Computed values

When hexagonal gallium(II) sulfide (P-6m2) is calculated with PBE+D3(BJ), the electron effective mass m* is 0.47 m_0. When orthorhombic PHF2 (P212121) (biaxially strained by +2% in the (001) plane, cell otherwise fixed) is calculated with r²SCAN+D3(BJ) (remark: doubtful), the directionally averaged hole effective mass (harmonic mean) is 1.337 m_0. We ran LAK on α-iron (under uniaxial strain of +2.4% in the [001] direction, other dimensions fixed) and found that its average DOS within approximately ±0.2 eV of the Fermi level is 0.613 states/eV per atom, its average Fermi velocity is 5.111 10⁵ m/s, its spin polarisation of the electronic states near the Fermi level is -66.01 % and its largest local spin magnetic moment μ_spin is 2.701 Bohr magnetons. In the lab, unstrained Fe (bcc, Im-3m) shows an ordered moment of 2.2 μB (for Fe, 0 K, neutron diffraction). We ran LDA+U on wolframite nickel tungstate (+1% axial strain in the [100] direction) (remark: not the ground state) and found that its magnetization M is 0.3 μB/atom. When orthorhombic Ta5TiC6 (Cmmm) is calculated with PET-MAD-S 1.6 (machine-learned potential), the heat of formation is -0.8 eV per atom. When tetragonal strontium hafnate (I4/mcm) ((001) biaxial strain, ε = +1.5%) is calculated with PBE (remark: doubtful), the strain energy per atom is 5.324 meV/atom. We ran PW91 on trigonal BiSb2Se3 (P3m1) (at the lattice parameters of BiSb2Te3) and found that its theoretical bandgap energy is 0.0 eV. When zinc-blende BeSe (F-43m) is calculated with r²SCAN, the Hill-averaged Poisson ratio is 0.215, the polycrystalline longitudinal sound velocity is 6.056 km/s, the polycrystalline shear wave velocity is 3.647 km/s and the Debye characteristic temperature from elastic data is 464.8 K. When ZrSnS3Se (P3m1) (-0.75% uniaxial strain along [1-100]) is calculated with HSE06@PBE, the theoretical bandgap energy is 1.1 eV. When Zn3InScO6 (R3m) is calculated with r²SCAN, the unit-cell edge length a is 3.390 Å, the length of lattice vector c is 41.65 Å, the ρ_calc is 5.430 g/cm3, the average nearest-neighbor distance is 1.993 Å, the min. Zn–1NN distance is 1.938 Å and the longest Zn bond length in the first coordination shell is 2.045 Å. When LiAgTa2O6 (R32) (-1.5% biaxial strain in the (0001) plane) is calculated with PET-OMat-S (machine-learned potential), the strain energy per atom is 4.003 meV/atom and the average in-plane stress (σxx + σyy)/2 (tensile > 0) is -3.703 GPa. When tetragonal Ca2PbSnO6 (I4/m) (at 6 gigapascals) is calculated with PBE+D3, the volume is 13 Å³ per atom. We ran PBE+D3(BJ) on monoclinic W2S3Se (P21/m) and found that its ρ_calc is 8.326 g/cm3, its average nearest-neighbor distance is 2.427 Å, its unit-cell edge length a is 5.509 Å, its cell parameter along the b axis is 3.183 Å, its length of lattice vector c is 12.35 Å and its interaxial angle β in the conventional cell is 90.45 degrees. We ran HSE06 on CdHgMn2S4 (P3m1) (remark: not the ground state) and found that its largest local spin magnetic moment μ_spin is 4.331 Bohr magnetons. When a sheet of Al2SeS is calculated with PBE (remark: doubtful), the E_vac − E_VBM is 6.3 eV. We ran r²SCAN+rVV10 on AsSbSTe2 (R3m) (at 4 GPa) and found that its volume is 25 Å³ per atom.